Computed values

1. (0 0 1)-oriented monoclinic MoTi surface (P2_1/m), 10.1 Å slab: EAM (force field) surface energy σ 1.68 J/m^2
2. A-type Y2O3 (P-3m1), (0001) surface, 5.9 Å film: revPBE (remark: doubtful: it includes the strain energy of another functional's geometry) surface energy σ 0.53 J/m^2; vs experimental value: Y2O3 (cubic, Ia-3): mean surface energy 1.66 J/m² (surface enthalpy)
3. (1 0 1)-oriented tetragonal AuZr4P surface (P4/mcc), 4.1 Å slab: PBE (remark: doubtful: it includes the strain energy of another functional's geometry) surface energy σ 1.63 J/m^2
4. (0 0 1)-oriented tetragonal Zn2C surface (P4_2/mnm), 8.2 Å slab: r²SCAN+D4 (remark: doubtful: it includes the strain energy of another functional's geometry) surface energy σ 1.66 J/m^2
5. fcc Fe (Fm-3m), (110) surface, 9.9 Å film: PBE surface energy σ 2.49 J/m^2; vs experimental value: Fe (γ, Fm-3m): mean surface energy 2.1 J/m² (polycrystal)
6. (1 0 1)-oriented tetragonal BiLaOSe2 surface (P4/nmm), 7.9 Å slab: revPBE (remark: doubtful: it includes the strain energy of another functional's geometry) surface energy σ 0.40 J/m^2
7. (1 0 0)-oriented orthorhombic NiPdGe2 surface (Pmn2_1), 7.1 Å slab: PBE surface energy σ 1.18 J/m^2
8. (11-20)-oriented hexagonal Al2CuAgO4 surface (P-6m2), 4.4 Å slab: PBE+D4 (remark: doubtful: it includes the strain energy of another functional's geometry) surface energy σ 1.68 J/m^2
9. (0 1 0)-oriented orthorhombic Ta2O5 surface (Cmmm), 13.0 Å slab: WC (remark: doubtful: it includes the strain energy of another functional's geometry) surface energy σ 0.73 J/m^2
10. GaAl4As5 (I-4), (100) surface, 13.5 Å film: PBE (remark: doubtful: it includes the strain energy of another functional's geometry) surface energy σ 1.19 J/m^2
11. (11-20)-oriented rhombohedral BiNbLi2O6 surface (R-3), 7.9 Å slab: PBEsol (remark: doubtful: it includes the strain energy of another functional's geometry) surface energy σ 1.07 J/m^2
12. (1 1 0)-oriented tetragonal CuRuTiHf surface (P4mm), 4.4 Å slab: SevenNet-l3i5 (machine-learned potential) surface energy σ 1.44 J/m^2
13. (0 0 1)-oriented monoclinic CoRu3 surface (C2/m), 9.1 Å slab: MACE-MPA-0 (machine-learned potential) surface energy σ 2.61 J/m^2
14. (0 0 1)-oriented monoclinic NaSbO2 surface (C2/c), 10.9 Å slab: PBEsol surface energy σ 0.47 J/m^2
15. (1 0 0)-oriented theta-Al2O3 surface (C2/m), 17.4 Å slab: rev-vdW-DF2 (remark: doubtful: it includes the strain energy of another functional's geometry) surface energy σ 0.91 J/m^2; vs experimental value: Al2O3 (phase not stated): mean surface energy 0.905 J/m² (face)
16. (11-20)-oriented trigonal MgGeN2 surface (P3m1), 8.0 Å slab: PBEsol surface energy σ 1.21 J/m^2